Computed values

We ran r2SCAN+rVV10 on Rb2Ge2S5 [C2/c] and found that its ⟨V_Bader⟩(Rb) is 28.4 Å³, its ⟨V_Bader⟩(Ge) is 12.8 Å³ and its ⟨V_Bader⟩(S) is 34.7 Å³.